DFT results

We ran HSE06 ΔSCF on r2SCAN+rVV10 geometries on a Cl atom (bonded to Hf of the surface; accepting 3 H bonds from O) of reacted HCl (split into Cl (on Hf) and H (on O)) on hydroxylated monoclinic HfO2(-111), with 2.3 terminal OH, 2.3 bridging OH and 2.3 H2O per nm² (coverage 0.76 per nm²) (remark: not checked against measurements; other products may be lower) and found that its Cl 2p3/2 core-level shift (CLS) from the line of Cl bound to H in gas-phase HCl is -4.03 eV.